Q: What does transition-state theory with Eckart tunneling on PBE0-D3(BJ)//ωB97X-D3(BJ) give for the gas-phase ligand exchange Cu(hfac)(vtms) + AlH3 → CuH(vtms) + AlH2(hfac) (hfac: hexafluoroacetylacetonate, vtms: vinyltrimethylsilane, SiC5H12) (remark: not checked against measurements; in ωB97M-V at 300 °C it's limited by collisions, so only an upper bound; overstated, as the saddle lies below the reactants)?
A: The log₁₀[k∞(100 °C)/(cm³ molec⁻¹ s⁻¹)] is -9.4, the log₁₀[k∞(200 °C)/(cm³ molec⁻¹ s⁻¹)] is -9.3, the log₁₀[k∞(300 °C)/(cm³ molec⁻¹ s⁻¹)] is -9.3 and the log₁₀[k∞(400 °C)/(cm³ molec⁻¹ s⁻¹)] is -9.2.

Task: estimate the transition-state theory with Eckart tunneling on ωB97M-V//ωB97X-D3(BJ) result for the gas-phase oxygen transfer Ir(acac) + N2O → IrO(acac) + N2 (acac: acetylacetonate) (remark: this method missed its lab check on rates; in ωB97M-V at 300 °C it's limited by collisions, so only an upper bound; needs a change of spin, so may be far slower; overstated, as the saddle lies below the reactants; strong spin-orbit coupling is left out).
Answer: log₁₀ k∞ at 100 °C (singlet PES, k∞ in cm³ molec⁻¹ s⁻¹) -9.4, log₁₀ k∞ at 200 °C (singlet PES, k∞ in cm³ molec⁻¹ s⁻¹) -9.4, log₁₀ k∞ at 300 °C (singlet PES, k∞ in cm³ molec⁻¹ s⁻¹) -9.4 and log₁₀ k∞ at 400 °C (singlet PES, k∞ in cm³ molec⁻¹ s⁻¹) -9.7

Q: What does transition-state theory with Eckart tunneling on r2SCAN-D4//ωB97X-D3(BJ) give for the abstraction Pt(CH3)2(CO)2(g) + H(g) → Pt(CH2)(CH3)(CO)2(g) + H2(g) (remark: not checked against measurements)?
A: The log₁₀[k∞(100 °C)/(cm³ molec⁻¹ s⁻¹)] is -11.0, the log₁₀[k∞(200 °C)/(cm³ molec⁻¹ s⁻¹)] is -10.9, the log₁₀[k∞(300 °C)/(cm³ molec⁻¹ s⁻¹)] is -10.8 and the log₁₀[k∞(400 °C)/(cm³ molec⁻¹ s⁻¹)] is -10.8.

Task: estimate the transition-state theory with Eckart tunneling on PW6B95-D3(BJ)//ωB97X-D3(BJ) result for the gas-phase oxidative-addition pathway from Fe(CO)4 + H2 to FeH2(CO)4 (remark: the same calculation in ωB97M-V missed its lab check on rates; in ωB97M-V at 300 °C it's limited by collisions, so only an upper bound; needs a change of spin, so may be far slower; overstated, as the saddle lies below the reactants; may be far slower at low pressure).
Answer: log₁₀ k∞ at 100 °C (singlet PES, k∞ in cm³ molec⁻¹ s⁻¹) -8.9, log₁₀ k∞ at 200 °C (singlet PES, k∞ in cm³ molec⁻¹ s⁻¹) -9.4, log₁₀ k∞ at 300 °C (singlet PES, k∞ in cm³ molec⁻¹ s⁻¹) -10.0 and log₁₀ k∞ at 400 °C (singlet PES, k∞ in cm³ molec⁻¹ s⁻¹) -10.4

Q: What does transition-state theory with Eckart tunneling on PBE0-D3(BJ)//ωB97X-D3(BJ) give for the gas-phase ligand exchange SiH(N(CH3)2)3 + AlH3 → SiH2(N(CH3)2)2 + AlH2(N(CH3)2) (remark: not checked against measurements; overstated, as the saddle lies below the reactants)?
A: The log₁₀[k∞(100 °C)/(cm³ molec⁻¹ s⁻¹)] is -9.4, the log₁₀[k∞(200 °C)/(cm³ molec⁻¹ s⁻¹)] is -9.3, the log₁₀[k∞(300 °C)/(cm³ molec⁻¹ s⁻¹)] is -9.6 and the log₁₀[k∞(400 °C)/(cm³ molec⁻¹ s⁻¹)] is -10.2.

Q: What does transition-state theory with Eckart tunneling on CCSD(T)//ωB97X-D3(BJ) give for Ga(CH3)3 + SiH2Cl2 → Ga(CH3)2Cl + SiH2ClCH3 (gas-phase ligand exchange) (remark: not checked against measurements; its basis overbinds saddles with such heavy atoms, so the barrier is probably too low)?
A: The log₁₀[k∞(100 °C)/(cm³ molec⁻¹ s⁻¹)] is -29.7, the log₁₀[k∞(200 °C)/(cm³ molec⁻¹ s⁻¹)] is -26.6, the log₁₀[k∞(300 °C)/(cm³ molec⁻¹ s⁻¹)] is -24.5 and the log₁₀[k∞(400 °C)/(cm³ molec⁻¹ s⁻¹)] is -23.0.

Task: estimate the transition-state theory with Eckart tunneling on ωB97M-V//ωB97X-D3(BJ) result for the gas-phase protolysis Pt(CH3)2(cod) + HCl → Pt(CH3)(cod)Cl + CH4 (cod: 1,5-cyclooctadiene) (remark: this method missed its lab check on rates).
Answer: log₁₀[k∞(100 °C)/(cm³ molec⁻¹ s⁻¹)] -20.2, log₁₀[k∞(200 °C)/(cm³ molec⁻¹ s⁻¹)] -18.9, log₁₀[k∞(300 °C)/(cm³ molec⁻¹ s⁻¹)] -17.9 and log₁₀[k∞(400 °C)/(cm³ molec⁻¹ s⁻¹)] -17.3

Q: What does transition-state theory with Eckart tunneling on ωB97M-V//ωB97X-D3(BJ) give for RhCl(CO)2 + SiH2I2 → RhI(CO)2 + SiH2ClI (gas-phase ligand exchange) (remark: not checked against measurements; overstated, as the saddle lies below the reactants)?
A: The log₁₀[k∞(100 °C)/(cm³ molec⁻¹ s⁻¹)] is -9.7, the log₁₀[k∞(200 °C)/(cm³ molec⁻¹ s⁻¹)] is -10.0, the log₁₀[k∞(300 °C)/(cm³ molec⁻¹ s⁻¹)] is -10.8 and the log₁₀[k∞(400 °C)/(cm³ molec⁻¹ s⁻¹)] is -11.5.